First-principles data

compound, symmetry, case, method, directionally averaged κ_L at room temperature from the r2SCAN phonon BTE with one element's mass altered [W/m-K], r2SCAN Boltzmann-transport lattice thermal conductivity κ_l along the best-conducting direction at room temperature after mass substitution on one element [W/m-K], "lattice thermal conductivity along the least conductive direction at room temperature (BTE, r2SCAN, one element's atomic mass modified) [W/m-K]", κ_lat anisotropy ratio (max/min) at room temperature from the r2SCAN phonon BTE with mass substitution on a single element, "r2SCAN BTE isotope-pure κ_ph at room temperature, averaged over directions, with one element assigned a different mass [W/m-K]", "mean relative phonon linewidth at room temperature (BTE, r2SCAN, one element's mass changed) [%]"
InAlO3, P63/mmc, "temperature: 300, mass of: In, mass: 27.0", "Boltzmann equation in r2SCAN, with In's mass set to 27", 40.73, 41.07, 40.06, 1.03, 40.79, 0.85
MgZn4Te5, I-4m2, "temperature: 300, mass of: Mg, mass: 65.4", "Boltzmann equation in r2SCAN+rVV10, with Mg's mass set to 65.4", 11.32, 12.86, 8.22, 1.56, 11.65, 1.08
Zr3SiO8, P-43m, "temperature: 300, mass of: Zr, mass: 178.5", "Boltzmann equation in r2SCAN, with Zr's mass set to 178.5", 7.23, 7.23, 7.23, 1.00, 7.33, 1.65
beta-NaAlO2, -, "temperature: 300, mass of: Na, mass: 6.9", "Boltzmann equation in r2SCAN, with Na's mass set to 6.9", 13.13, 14.70, 11.59, 1.27, 13.19, 1.30
Ta2O5, No. 59, "temperature: 300, mass of: Ta, mass: 92.9", "Boltzmann equation in r2SCAN, with Ta's mass set to 92.9", 11.29, 16.76, 5.88, 2.85, 11.30, 3.10
Mg3MoN4, No. 31, "temperature: 300, mass of: Mo, mass: 24.3", "Boltzmann equation in r2SCAN, with Mo's mass set to 24.3", 40.62, 43.33, 37.27, 1.16, 43.01, 0.57
CuMgInTe3, C2221, "temperature: 300, mass of: Mg, mass: 89.0", "Boltzmann equation in r2SCAN, with Mg's mass set to 89", 5.99, 6.53, 5.16, 1.27, 6.08, 1.45
Nb2Te9, P-1, "temperature: 300, mass of: Nb, mass: 180.9", "Boltzmann equation in r2SCAN+rVV10, with Nb's mass set to 180.9", 0.80, 1.68, 0.27, 6.12, 0.81, 1.99
Sr4Ta2O9, No. 165, "temperature: 300, mass of: Sr, mass: 24.3", "Boltzmann equation in r2SCAN, with Sr's mass set to 24.3", 2.71, 2.89, 2.61, 1.11, 2.74, 3.51
BiGeTe3, P-31m, "temperature: 300, mass of: Ge, mass: 184.0", "Boltzmann equation in r2SCAN+D4, with Ge's mass set to 184", 1.98, 2.63, 0.69, 3.80, 2.00, 1.58
zircon-type ScVO4, No. 141, "temperature: 300, mass of: Sc, mass: 88.9", "Boltzmann equation in r2SCAN, with Sc's mass set to 88.9", 3.26, 3.28, 3.22, 1.02, 3.26, 4.12
Mg3TeSe2, No. 9, "temperature: 300, grain: 20, mass of: Mg, mass: 79.0", "Boltzmann equation in r2SCAN, with Mg's mass set to 79", 7.53, 8.02, 6.95, 1.15, 7.83, 0.91
BeCdGe2As4, No. 82, "temperature: 300, mass of: Cd, mass: 200.6", "Boltzmann equation in r2SCAN, with Cd's mass set to 200.6", 10.50, 11.54, 8.42, 1.37, 10.99, 0.59
Sn5W8O22, No. 176, "temperature: 300, mass of: W, mass: 297.0", "Boltzmann equation in r2SCAN, with W's mass set to 297", 3.16, 3.66, 2.14, 1.71, 3.24, 1.62
MgHgSi2P4, No. 82, "temperature: 300, mass of: Mg, mass: 200.6", "Boltzmann equation in r2SCAN, with Mg's mass set to 200.6", 5.83, 5.93, 5.64, 1.05, 6.13, 1.01
ilmenite-type MgSiO3, -, "temperature: 300, mass of: Si, mass: 300.0", "Boltzmann equation in r2SCAN, with Si's mass set to 300", 16.68, 18.49, 13.07, 1.41, 17.22, 1.19
Be2TeS, No. 122, "temperature: 300, mass of: S, mass: 79.0", "Boltzmann equation in r2SCAN+rVV10, with S's mass set to 79", 46.91, 48.74, 46.00, 1.06, 62.71, 0.30
Sr2Bi2S5, No. 164, "temperature: 300, mass of: S, mass: 79.0", "Boltzmann equation in r2SCAN+rVV10, with S's mass set to 79", 1.97, 2.58, 0.74, 3.49, 1.97, 2.71
K2PbIn2O6, No. 12, "temperature: 300, mass of: K, mass: 137.3", "Boltzmann equation in r2SCAN, with K's mass set to 137.3", 3.69, 4.57, 2.00, 2.29, 3.71, 2.17
CdZnTe2, I-42d, "temperature: 300, mass of: Cd, mass: 24.3", "Boltzmann equation in r2SCAN+rVV10, with Cd's mass set to 24.3", 10.23, 10.25, 10.23, 1.00, 10.49, 1.27
Mg2HgTe3, Imm2, "temperature: 300, mass of: Hg, mass: 24.3", "Boltzmann equation in r2SCAN+rVV10, with Hg's mass set to 24.3", 4.05, 4.52, 3.66, 1.24, 4.12, 3.10
MgGa2SiN4, I-42m, "temperature: 300, grain: 20, mass of: Ga, mass: 26.0", "Boltzmann equation in r2SCAN, with Ga's mass set to 26", 111.91, 113.56, 108.61, 1.05, 119.96, 0.27
double perovskite LiLa2SbO6, -, "temperature: 300, mass of: La, mass: 40.1", "Boltzmann equation in r2SCAN, with La's mass set to 40.1", 3.32, 3.85, 2.71, 1.42, 3.33, 3.19
orthorhombic Cu2CdGeS4, -, "temperature: 300, mass of: Cu, mass: 6.9", "Boltzmann equation in r2SCAN+rVV10, with Cu's mass set to 6.9", 5.62, 6.39, 4.63, 1.38, 5.77, 2.35